Task: estimate the r2SCAN+SOC result for Pd2V2O7 (C2/c).
Answer: r2SCAN-calculated gap including spin-orbit effects 1.22 eV

Q: What does DFT (r2SCAN) give for MoPd2Zn (P4/mmm)?
A: The partial DOS of Mo 4d states at EF per eV and Mo atom is 0.69, the partial DOS of Pd 4d states at EF per eV and Pd atom is 0.28 and the partial DOS of Zn 3d states at EF per eV and Zn atom is 0.007.

Task: estimate the DFT (r2SCAN) result for Mg3NbCo8 (P3m1).
Answer: average Mg Bader charge 1.58 e, average Nb Bader charge 0.88 e and average Co Bader charge -0.70 e

Task: estimate the DFT (r2SCAN) result for Ag6Al (R-3).
Answer: average Ag Bader charge -0.17 e and average Al Bader charge 1.00 e

Q: What does DFT (r2SCAN) give for Hf3Fe2 (P4/mmm)?
A: The compression modulus is 135 GPa.

Task: estimate the r2SCAN+U+rVV10 result for CsTl2MoCl8 (P2/m).
Answer: Vzz at the Cs nucleus 4.55 ×10²¹ V/m², cesium electric field gradient (EFG) asymmetry parameter 0.81, magnitude of the Cs quadrupole coupling constant 0.378 MHz, highest Cs NQR frequency 0.075 MHz, Vzz at the Tl nucleus 10.3 ×10²¹ V/m² and thallium electric field gradient (EFG) asymmetry parameter 0.65

Q: What does DFT (r2SCAN) give for NbMnGaC (P-3m1)?
A: The net spin moment is 0.62 μB/atom.

Task: estimate the r2SCAN+U+rVV10 result for Ag3MoCl7 (Cm).
Answer: atomic volume 25.2 Å3/atom